Computed values

Sr3NBi in P63/mmc, (11-20) surface, 10.9 Å film by DFT-PBEsol -> work function Φ 2.45 eV